Simulation summary

RbVO$_3$(010) surface (Pbcm, #57), film thickness 5.7 Å by DFT-r2SCAN => E$_{surf}$ 0.26 J/m²